Crystal, Case, Method, Remark, Result
h-BN, boron-site germanium, DD-RSH-CAM, -, "minimum Ge–N interatomic distance in charge state +1 1.73 angstrom; Ge displacement from the ideal lattice site, charge state +1 0.86 angstrom; minimum Ge–N interatomic distance in charge state 0 1.77 angstrom; Ge displacement from the ideal lattice site, charge state 0 0.67 angstrom; minimum Ge–N interatomic distance in charge state -1 1.86 angstrom; Ge displacement from the ideal lattice site, charge state -1 0.75 angstrom"
sinoite (N2OSi2), silicon-site germanium, DD-RSH-CAM, this charge state isn't settled, "minimum Ge–N interatomic distance in charge state -4 1.97 angstrom; Ge displacement from the ideal lattice site, charge state -4 1.47 angstrom"